DFT results

formula & case & method & remark & result \\
\hline
gas-phase dissociation GeCl2(NMe3) → GeCl(NMe3) + Cl & - & r2SCAN-D4//ωB97X-D3(BJ) & not checked against measurements & dissociation energy at 0 K 4.17 eV \\
cubic diamond (C) & boron interstitial ($\mathrm{B_{i}}$), charge state q = 0, spin S = 1/2 & PBEsol & from a small supercell, whose images affect the defect strongly & nearest-neighbor B–C distance 1.57 Å; B–C stretching force constant for the nearest C atom 17.6 eV/Å²; d(B–C) for the 2nd closest C atom 1.57 Å; k$_{stretch}$(B–C) for the 2nd closest C atom to B 16.1 eV/Å²; 3rd shortest B–C interatomic distance 1.59 Å; B–C stretching force constant for the 3rd nearest C atom 14.1 eV/Å² \\